## polar orthorhombic (Pca21) ZrO$_2$ with Eu on 12.5% of the cation sites and compensating vacancies on 3.12% of the O sites, 0 GPa, Zr$_{28}$Eu$_4$O$_{62}$ quasirandom supercell, single configuration
r2SCAN+rVV10 results
remark: a more distorted form of the stress-free polar phase is lower
mean Bader charge of Eu: 2.22 e
mean Bader charge of Zr: 2.68 e
mean Bader charge of O: -1.35 e